Computed values

* cubic strontium metagermanate in Pm-3m, Cr_{Ge}: r2SCAN, against HSE06's band edges defect's donor level, below the conduction-band bottom 0.90 eV, defect's acceptor level, above the valence-band top 1.81 eV, defect's deepest level, from the nearer band edge 0.90 eV
* B1 zinc(II) oxide, Si_{i}: a hydrogen-like model (on r2SCAN's band mass) (remark: a hydrogen-like estimate) defect's donor level, below the conduction-band bottom 0.01 eV, defect's deepest level, from the nearer band edge 0.08 eV
* triclinic Sb8Se3S9 in P-1, N_{i}: r2SCAN+rVV10, against HSE06's band edges defect's donor level, below the conduction-band bottom 1.19 eV, defect's acceptor level, above the valence-band top 0.49 eV
* orthorhombic GeAsSe in Pnna, Cl_{i}: r2SCAN+rVV10, against HSE06's band edges defect's donor level, below the conduction-band bottom 0.95 eV, defect's acceptor level, above the valence-band top 1.31 eV, defect's deepest level, from the nearer band edge 0.95 eV
* tetragonal lanthanum orthovanadate in I4_1/amd, Rh_{V}: r2SCAN, against HSE06's band edges defect's donor level, below the conduction-band bottom 2.81 eV, defect's acceptor level, above the valence-band top 2.95 eV, defect's deepest level, from the nearer band edge 1.77 eV, peak of the defect's emission 2.03 eV, defect's classical barrier to capture 1.31 eV
* M-type LuTaO4 in C2/c, interstitial Lu: r2SCAN, against HSE06's band edges defect's donor level, below the conduction-band bottom 1.04 eV, defect's acceptor level, above the valence-band top 5.12 eV, defect's deepest level, from the nearer band edge 1.74 eV
* triclinic Bi2Ca2O5 in P-1, P_{Bi}: r2SCAN, against HSE06's band edges defect's donor level, below the conduction-band bottom 1.18 eV, defect's acceptor level, above the valence-band top 2.97 eV, defect's deepest level, from the nearer band edge 1.18 eV
* wurtzite zinc(II) sulfide, Na_{i}: a hydrogen-like model (on r2SCAN's band mass) (remark: a hydrogen-like estimate) defect's donor level, below the conduction-band bottom 0.04 eV, defect's deepest level, from the nearer band edge 0.04 eV
* orthorhombic ZnSr2S3 in Pnma, Bi_{S}: r2SCAN, against HSE06's band edges defect's donor level, below the conduction-band bottom 2.31 eV, defect's acceptor level, above the valence-band top 1.98 eV, defect's deepest level, from the nearer band edge 1.39 eV
* orthorhombic vanadia in Pnma, Re_{V}: r2SCAN+rVV10, against HSE06's band edges defect's donor level, below the conduction-band bottom 0.69 eV, defect's deepest level, from the nearer band edge 1.47 eV
* cubic Ga4Sb3As in P-43m, Zn_{i}: r2SCAN+rVV10, against HSE06's band edges defect's donor level, below the conduction-band bottom 0.23 eV, defect's deepest level, from the nearer band edge 0.23 eV
* cubic HgMg3Te4 in P-43m, Ge_{Te}: r2SCAN+rVV10, against HSE06's band edges defect's donor level, below the conduction-band bottom 1.10 eV, defect's acceptor level, above the valence-band top 1.17 eV, defect's deepest level, from the nearer band edge 0.88 eV, peak of the defect's emission 0.00 eV, defect's classical barrier to capture 0.01 eV
* tetragonal ZnBeGe2As4 in I-42m, Cl_{i}: a hydrogen-like model (on r2SCAN's band mass) (remark: a hydrogen-like estimate) defect's donor level, below the conduction-band bottom 0.01 eV, defect's deepest level, from the nearer band edge 0.01 eV
* triclinic Sn3In4O12 in P-1, Cl_{i}: r2SCAN, against HSE06's band edges defect's donor level, below the conduction-band bottom 0.64 eV, defect's acceptor level, above the valence-band top 2.12 eV, defect's deepest level, from the nearer band edge 0.91 eV
* monoclinic Nb8Cu2O21 in C2/m, K_{i}: r2SCAN, against HSE06's band edges defect's donor level, below the conduction-band bottom 0.20 eV, defect's deepest level, from the nearer band edge 0.20 eV
* monoclinic SiTeS in P2_1/c, Rh_{i}: r2SCAN+rVV10, against HSE06's band edges defect's donor level, below the conduction-band bottom 2.02 eV, defect's acceptor level, above the valence-band top 1.36 eV, defect's deepest level, from the nearer band edge 1.32 eV